Crystal  Space group  Functional  Remark  Lowest optical phonon at the zone centre (negative if imaginary) [cm⁻¹]
Y$_{5}$SiSe$_{4}$  I4/m, tetragonal  MACE-MPA-0 (machine-learned potential)  -  75.01
Sc3Sb2S  P-3m1  DFT-PBEsol  -  99.72
LaY$_{3}$In$_{2}$  Pmc2$_{1}$, orthorhombic  MACE-MPA-0 (machine-learned potential)  -  28.35
Ca2Cu3O5  Cmmm  DFT-PBEsol  -  50.02
Pt3TeS5  Cm  rVV10  -  55.94
La$_{6}$NSe$_{3}$S$_{2}$  C2/m, monoclinic  PET-OMAD-S (machine-learned potential)  -  56.10
SrMg$_{6}$La$_{5}$  Immm, orthorhombic  PET-MAD-S 1.6 (machine-learned potential)  -  40.42
Y3RuAl3Sn2  P-62m  PET-MAD-S 1.6 (machine-learned potential)  -  108.1
AuCu$_{2}$In$_{4}$  C2/m, monoclinic  PET-MAD-S 1.6 (machine-learned potential)  -  56.44
MnCo$_{5}$  P4/mmm, tetragonal  SevenNet-0 (machine-learned potential)  -  93.89
ScZrP$_{2}$  P4/mmm, tetragonal  PET-OMAD-S (machine-learned potential)  -  131.3
Ta$_{2}$NbWC$_{4}$  R3m, rhombohedral  DFT-PBEsol  -  75.84
YRuZn2  I4/mmm  PET-OMat-S (machine-learned potential)  -  97.06
Ti3Ta2Ru4Co  P4mm  PET-OMat-S (machine-learned potential)  -  52.54
MnFeS$_{3}$  P2$_{1}$/m, monoclinic  MACE-MPA-0 (machine-learned potential)  -  103.3
Ru$_{3}$RhCo$_{3}$  R3m, rhombohedral  PET-OMat-S (machine-learned potential)  -  65.81
PtPd$_{2}$Al  I4/mcm, tetragonal  DFT-PBEsol  -  64.10
Ta$_{2}$Mo$_{5}$  I4/mmm, tetragonal  DFT-PBEsol  -  76.49
NaZr$_{2}$AsTe$_{2}$  R-3m, rhombohedral  DFT-PBEsol  -  78.16
CrCdO$_{6}$I  P312, trigonal  PET-OMat-S (machine-learned potential)  not the ground state  113.7
Ag$_{3}$GaAl$_{2}$  Pmmn, orthorhombic  DFT-PBEsol  -  58.73
TaRhAl$_{2}$  P4/mmm, tetragonal  DFT-PBEsol  -  121.4
RuFeIrSi  F-43m  DFT-PBEsol  -  186.9
Mo$_{3}$S$_{3}$SeTe$_{2}$  Cm, monoclinic  PET-MAD-S 1.6+D3(BJ) (machine-learned potential)  -  102.4
Y$_{2}$RhSi$_{2}$  P4/mbm, tetragonal  DFT-PBEsol  -  32.22
Rb2RuCl4Br2  I4/mmm, tetragonal  DFT-PBEsol  -  31.16
LaRu2SiAs  I4mm  DFT-PBEsol  -  118.4
Pb5S2SeTe2  Imm2  DFT-PBEsol  -  -55.73
TaPt  Pmma  SevenNet-0 (machine-learned potential)  -  33.82
Ru$_{2}$AgCu$_{3}$  Amm2, orthorhombic  DFT-PBEsol  -  63.44
TaTe$_{2}$Br$_{2}$  C2/m, monoclinic  DFT-PBEsol  -  67.91
CoAgAl$_{2}$  I-4m2, tetragonal  DFT-PBEsol  -  149.8